Q: What does r2SCAN-D4/SMD//B3LYP-D4 give for the aqueous cleavage of the Si-N bond of Si(OSiH3)2(NH2)-NHSiH3 (a cluster model of silicon oxynitride) by HF with H3O⁺ (3 further explicit waters, etchant at 1 mol/L, its parts already together, associative path) (remark: this method missed its lab check)?
A: The Gibbs energy of the third intermediate relative to the separated reactants (adduct, 25 °C) is -68.7 kJ/mol, the Gibbs energy of the fourth transition state relative to the separated reactants (Si-N breaks, 25 °C) is -39.8 kJ/mol and the Gibbs energy of the product complex relative to the separated reactants (25 °C) is -100.3 kJ/mol.

Task: estimate the PBE0-D3(BJ)/SMD//B3LYP-D4 result for neutral Si–N bond hydrolysis in Si(NH2)3–NHSi(CH3)3 (SiCN cluster model) in water (3 further explicit waters, in pure water, associative path) (remark: this method missed its lab check).
Answer: Gibbs energy of the third intermediate relative to the separated reactants (adduct, 25 °C) 4.6 kJ/mol, Gibbs energy of the fourth transition state relative to the separated reactants (Si-N breaks, 25 °C) 12.1 kJ/mol and Gibbs energy of the product complex relative to the separated reactants (25 °C) -41.0 kJ/mol